At the r2SCAN+rVV10 level, the Cu monomer at an A step (square microfacet) on Mg(0001) (remark: this method missed its lab check on barriers; the adatom is metastable, as it's lower once it enters or rearranges the surface) shows a migration barrier on the upper terrace, by hopping of 0.049 eV, a migration barrier along the step bottom, by hopping of 0.562 eV, a step-descent barrier by hopping, from the upper step edge of 0.353 eV, a saddle-point energy for hopping down the step relative to the terrace-diffusion saddle point of 0.257 eV, an exchange barrier for interlayer transport down the step, measured from the upper-edge site of 0.002 eV and an E_ES (exchange), descent saddle relative to terrace saddle of -0.094 eV.

According to r2SCAN+rVV10, the Zn monomer at an A step (square microfacet) on Cu(111) (remark: this method missed its lab check on barriers) has a migration barrier on the upper terrace, by hopping of 0.056 eV, a migration barrier along the step bottom, by hopping of 0.280 eV, a step-descent barrier by hopping, from the upper step edge of 0.298 eV, a saddle-point energy for hopping down the step relative to the terrace-diffusion saddle point of 0.236 eV, an exchange barrier for interlayer transport down the step, measured from the upper-edge site of 0.386 eV and an E_ES (exchange), descent saddle relative to terrace saddle of 0.324 eV.

At the r2SCAN+rVV10 level, one Nb adatom at the triangular-microfaceted B step of the Zn(0001) surface (remark: this method missed its lab check on barriers) shows a migration barrier on the upper terrace, by hopping of 0.723 eV.

At the PBEsol level, a stepped Pd(100) surface with a single Cu adatom at a close-packed step (remark: the same calculation in r2SCAN+rVV10 missed its lab check on barriers) shows a migration barrier on the upper terrace, by hopping of 0.768 eV, a migration barrier along the step bottom, by hopping of 0.523 eV, a step-descent barrier by hopping, from the upper step edge of 0.954 eV, a saddle-point energy for hopping down the step relative to the terrace-diffusion saddle point of 0.232 eV, an exchange barrier for interlayer transport down the step, measured from the upper-edge site of 0.807 eV and an E_ES (exchange), descent saddle relative to terrace saddle of 0.086 eV.